DFT results

We ran HSE06 + Boltzmann transport with a constant mean free path on NiSi2 (space group Fm-3m) (r2SCAN structure) (remark: the same calculation in r2SCAN missed its lab check; the mean Hall coefficient's sign depends on the scattering that is assumed) and found that its initial slope dρ_H/dB of the ordinary Hall resistivity at 295 K (negative if electron-like) is -0.863 ×10⁻¹⁰ m³/C.

When the gas-phase reaction MoCl3 → MoCl2 + Cl is calculated with ωB97M(2)//PBE0-D3(BJ), the reaction enthalpy Δ_rH at T = 298 K is 386.7 kJ/mol.

When a Mg–H defect pair (Mg_Al–H_i) in α-Al2O3 (space group R-3c) (charge -1, spin 1/2, about C3 symmetry, nucleus: Al with 6 O at 1.86 to 1.98 Å, 2.77 Å from the atom with the most spin, mean of 3 alike) is calculated with r²SCAN on HSE06 geometries (remark: this charge is never the stable one), the quadrupole coupling constant C_Q(²⁷Al) is -3.72 MHz and the local spin population from Voronoi analysis is -0.001 electrons.

We ran r²SCAN on Ce-doped polar orthorhombic Hf0.5Zr0.5O2 (Pca2₁) with Ce on 6.25% of cation sites ((001) film at +2% biaxial strain, one quasi-random Hf15Zr15Ce2O64 cell, uniform polarization reversal through the tetragonal structure) (remark: not checked against measurements; the tetragonal structure is no minimum here, so the path may pass by others) and found that its reaction energy of polarization switching, E_final − E_initial, without dopant rearrangement is 3.0 meV per formula unit and its ½ΔP on switching, c-axis component is 40.8 μC/cm².

We ran rev-vdW-DF2//r²SCAN+rVV10 on the reaction [CH3O]* + Ru(EtCp)(dmpd) → dmpd* + [CH3O]Ru(EtCp) (Ru(EtCp)(dmpd) = (2,4-dimethylpentadienyl)(ethylcyclopentadienyl)ruthenium) at a full inhibitor layer of trimethoxy(propyl)silane (bound by Si(nPr)(OMe)3 → SiC5H13O2* + CH3O*; 1.7 per nm²) on clean TiN (100) facet (1.78 nm² cell) (remark: not checked against measurements; from a constrained structure, not a true saddle) and found that its E_TS − E(separated reactants) is 4.76 eV.

We ran optB88-vdW//rev-vdW-DF2 on the reaction HiPr-amd* → iPr-amd* + H* on Cu(111) (HiPr-amd: N,N'-diisopropylacetamidine, iPr-amd: N,N'-diisopropylacetamidinate) (remark: not checked against measurements) and found that its energy change of the surface reaction, each species adsorbed on its own is 0.23 eV.

We ran DD-r²SCAN on a substitutional Bi impurity at the Si site in beta-Si3N4 (net spin 1 μB at charge -2 and 0 μB at charge -3) (remark: it has rearranged away from the named sites) and found that its configuration-coordinate difference ΔQ between the q = -2 and q = -3 equilibrium geometries is 4.05 amu^½ Å and its ΔR_max between charge states -2 and -3 is 0.69 Å.

We ran r²SCAN+rVV10 on the initially clean α-MoO3(010) surface with 5.4 O atoms per nm² each replaced by 2 F (1.29 nm² cell) (remark: a rebuilt layer, which a real surface needn't reach; the slab may be too thin) and found that its E_VBM − E_vac for the upper half of the slab is -9.33 eV and its LUMO level of the upper half of the slab relative to vacuum is -7.26 eV.

When the elementary step CH3CHOH* + * → CH2CHOH* + H* on Ni(111) is calculated with harmonic transition-state theory on rev-vdW-DF2 (remark: this method missed its lab check on barriers), the log10 k_f(200 °C) in s⁻¹ is 9.4, the log10 k_f(300 °C) in s⁻¹ is 10.0, the log10 k_f(400 °C) in s⁻¹ is 10.5 and the log10 k_b (s⁻¹ per site, unit coverages) at 300 °C is 6.3.

We ran r²SCAN on an O atom (bonded to 2 In and 2 Zn; 3.37 Å from the defect) at an O vacancy holding two H (charge +2; as one H on metal and a hydroxyl; the missing O was bonded to 1 In, 1 Ga and 1 Zn; nearest metals Ga at 1.6 Å, Zn at 2.0 Å, Zn at 3.0 Å, In at 3.0 Å and In at 3.6 Å) in amorphous InGaZnO4 of low density (5.24 g/cm³) (remark: such values missed their lab check; a learned potential made the glass) and found that its ¹⁷O quadrupole coupling constant (C_Q) is -3.15 MHz and its quadrupolar asymmetry parameter η_Q is 0.78.

When the band of the Si-H stretch of SiH bonded to three Si (3 modes per cell) at the reacting site before the step Si-H* + Hf(NEtMe)4 → Si-Hf(NEtMe)3* + HNEtMe on (2×1)-reconstructed Si(100) surface with each dimer atom capped by a single H (1.2 nm² cell) is calculated with r²SCAN+rVV10 (remark: not checked against measurements; this method's intensities are noisy on Si and Ge, and weak ones by twofold or more), the infrared band strength per cell for out-of-plane polarisation is 55 km/mol.

We ran ωB97M-V//PBE0-D3(BJ) on the gas-phase reaction GaCl2(iPr-amd) → GaCl2 + iPr-amd (iPr-amd: N,N'-diisopropylacetamidinato) (remark: not checked against measurements) and found that its enthalpy of bond dissociation at 298 K is 412.8 kJ/mol, its ΔG (298 K, 1 bar) is 353 kJ/mol, its ΔG (500 K, 1 bar) is 309 kJ/mol and its ΔG (700 K, 1 bar) is 266 kJ/mol.